DFT results

formula, case, method, remark, result
Pca2₁ Hf0.5Zr0.5O2 with 6.25% Ge on the cation sites, "polar-phase (001) in-plane lattice, ε∥ = -3%, this phase in its lowest-energy epitaxial orientation, single quasirandom Hf15Zr15Ge2O64 supercell", r2SCAN+rVV10, -, effective number of nearest neighbors of Ge 5.7; mean bond length at Ge sites 1.921 Å; effective number of nearest neighbors of Hf 6.5; mean bond length at Hf sites 2.114 Å; effective number of nearest neighbors of Zr 6.5; mean bond length at Zr sites 2.133 Å
"Ge-doped t-ZrO2 (P42/nmc, 6.25% Ge on cation sites)", "polar-phase (111) in-plane lattice, ε∥ = +2%, this phase in its lowest-energy epitaxial orientation, single quasirandom Zr30Ge2O64 supercell", r2SCAN+rVV10, "the tetragonal cell is distorted, and is tetragonal only on average", effective number of nearest neighbors of Ge 4.0; mean bond length at Ge sites 1.796 Å; effective number of nearest neighbors of Zr 6.3; mean bond length at Zr sites 2.140 Å; effective number of nearest neighbors of O 3.0; mean bond length at O sites 2.101 Å